Calculations on zinc metagermanate (ZnGeO3) in R32 with rigid-ion Morse (force field) yield a B0 of 199 GPa.

With BEEF-vdW, we obtain for VSn4Se10 in P-3m1 a N(E) within ~0.4 eV of EF of 0.306 states/eV per atom, a spin polarization near the Fermi level of 57.90 % and a largest on-site spin moment of 1.655 Bohr magnetons.

With DFT (r2SCAN), we obtain for Ba3HfTi2O9 in Amm2 (-1.5% isotropic strain within the (010) plane) an a of 11.87 Å, a b-axis lattice constant of 5.848 Å, a lattice parameter c of 5.743 Å, a mass density of 6.919 g cm⁻³, a mean nearest-neighbor separation of 2.098 Å and a shortest Hf–neighbor distance in the first coordination shell of 2.042 Å.

Calculations on Pb2ZrSnO6 in P4/mmm with DFT (r2SCAN) (remark: doubtful) yield a hole effective mass (harmonic mean over directions) of 1.686 m_0.